Formula, Symmetry, System, Functional, q_Bader(Zn) [e], Local magnetic moment on Zn [μB], Relaxation volume [Å³], Minimum Zn-P distance [angstrom], Minimum Zn-Mo distance [angstrom]
MoP (molybdenum phosphide), #187, Mo-site Zn, r2SCAN, 0.72, 0, 3.4, 2.52, 3.17